Substitutional Ge on the N site (Ge_N) in β-Si₃N₄ in P6₃/m, #176 (3-coordinate N site, mean N–Si bond length 1.73 Å, spin-only moments 0 μB (charge +3) and 1 μB (charge +2), charge +3 in a higher-lying local minimum) was studied in HISS (remark: a lower electronic state was found; one charge is never the lowest (negative U); such values missed their lab check), where its vertical emission energy for radiative electron capture at charge state +3 equals 4.14 eV and its vertical absorption energy for exciting a valence band electron to the defect at charge +3 equals 2.48 eV.